{"compound": "trigonal BGaP₂", "space_group": "P3m1, no. 156", "system": "-1% uniaxial deformation along [0001]", "method": "DFT-PBE", "lattice constant a [Å]": 3.530, "lattice constant c [Å]": 5.898, "density [g/cm³]": 3.718, "mean distance to the nearest neighbour [Å]": 2.083, "shortest distance from P to its first shell of neighbours [Å]": 1.973, "longest distance from P to its first shell of neighbours [Å]": 2.340}